Simulation summary

1. La2In2Ge in Cmcm: MACE-MPA-0 (machine-learned potential) volume 29.0 Å³ per atom
2. orthorhombic GaAlFe2Cr4 in Pmmn, -3% isotropic strain within the (010) plane: GGA-PBEsol volume 10.8 Å³ per atom